DFT results

DD-PBE0 on HSE06 geometries predicts that Bi on Al's site in alpha-Al2O3 in R-3c (charge -1, spin 1/2, about C3 symmetry, nucleus: Al with 6 O at 1.85 to 2.00 Å, 4.65 Å from the atom with the most spin, mean of 3 alike) has an e²qQ/h of ²⁷Al of 2.78 MHz and a N↑ − N↓ in the atom's Voronoi cell of 0.003 electrons.